Calculated properties

Calculations on a surface Sn atom (bonded to 6 O; 2.0 Å below the surface's top heavy atom; one of 12 alike) of hydroxylated rutile SnO2(110), with 4.7 terminal OH and 4.7 bridging OH per nm² with r²SCAN+rVV10 yield a shortest bond length Sn-O of 2.02 Å and a longest bond length Sn-O of 2.09 Å.